Simulation summary

| Formula | Space group | Functional | Result |
|---|---|---|---|
| TiOCl | Pmmn | r²SCAN | maximum on-site magnetic moment 0.65 μB; magnetisation μ0M 0.00 T; energetic preference for ferromagnetism over the lowest-lying alternative ordering -21 meV per magnetic atom |
| L12 Pd3Au | Pm-3m | GGA-PBEsol | electron-phonon-coupling-weighted log-average phonon energy 12.6 meV; electron–phonon coupling constant times mean square phonon energy 54 meV² |